First-principles data

Ni₂PdPt₂Fe₅ (space group Pmmm, no. 47), (110) slab, 6.4-Å-thick slab
functional: HSE12s
remark: doubtful: the cells may be in different spin or electronic states, so their differences needn't come from the stated change
net spin moment: 2.0 μ_B/atom

FeCoB2 (space group Amm2)
functional: GGA-PBEsol
net spin moment: 0.2 μ_B/atom

fcc cobalt
functional: r²SCAN
net spin moment: 1.8 μ_B/atom
observed: saturation moment per atom = 1.7 μB (fcc, approximate value)

MnTlCs₂Cl₆, film, in (110) orientation,, slab thickness of about 8 Å, indexed in the ordered cell, Cl atoms nearest the surface replaced with I
functional: PBEsol+U
net spin moment: 0.4 μ_B/atom